* Sr3PdAs4 (#71), +1.2% biaxial strain in the (001) plane: DFT (PBEsol) D(E) averaged from about 0.2 eV below to about 0.2 eV above EF 0.292 states/eV per atom, strain energy per atom 2.010 meV per atom, average in-plane stress (tensile positive) 1.029 GPa
* Ti2Au (I4/mmm): rMS-RPBEl D(E) averaged from about 0.2 eV below to about 0.2 eV above EF 0.428 states/eV per atom, mean Fermi velocity ⟨vF⟩ 4.148 10⁵ m/s
* Co3Ga2B2 (#65), on the lattice of Co3Al2B2: r2SCAN meta-GGA D(E) averaged from about 0.2 eV below to about 0.2 eV above EF 0.604 states/eV per atom
* HfNbV2C4 (#10): optB88-vdW D(E) averaged from about 0.2 eV below to about 0.2 eV above EF 0.467 states/eV per atom
* TaVN2 (#25): r²SCAN+SOC D(E) averaged from about 0.2 eV below to about 0.2 eV above EF 0.067 states/eV per atom
* Ta4C3Si (#25), on the lattice of Mo4C3Si: MS-PBEl D(E) averaged from about 0.2 eV below to about 0.2 eV above EF 0.618 states/eV per atom
* Cr3S2 (#139): r²SCAN+D3(BJ) D(E) averaged from about 0.2 eV below to about 0.2 eV above EF 0.978 states/eV per atom
* Ni6Ge2Si (#189), +1% biaxial strain in the (0001) plane: r2SCAN meta-GGA D(E) averaged from about 0.2 eV below to about 0.2 eV above EF 0.326 states/eV per atom
* NbPd4 (#87), -1.5% biaxial strain in the (001) plane: HSE06 hybrid DFT D(E) averaged from about 0.2 eV below to about 0.2 eV above EF 0.537 states/eV per atom, strain energy per atom 3.853 meV per atom, average in-plane stress (tensile positive) -2.800 GPa
* Mg2NiAg (P4/mmm): DFT-LDA D(E) averaged from about 0.2 eV below to about 0.2 eV above EF 0.434 states/eV per atom, mean Fermi velocity ⟨vF⟩ 6.836 10⁵ m/s
* FePt2Ni (#123), -0.5% biaxial strain in the (001) plane: DFT-LDA D(E) averaged from about 0.2 eV below to about 0.2 eV above EF 1.097 states/eV per atom, mean Fermi velocity ⟨vF⟩ 2.824 10⁵ m/s, spin polarization near the Fermi level -55.19 %, maximum local spin moment 2.925 Bohr magnetons, strain energy per atom 0.746 meV per atom, average in-plane stress (tensile positive) -1.768 GPa
* LaNi3Ag2 (#65): r²SCAN+rVV10 D(E) averaged from about 0.2 eV below to about 0.2 eV above EF 0.593 states/eV per atom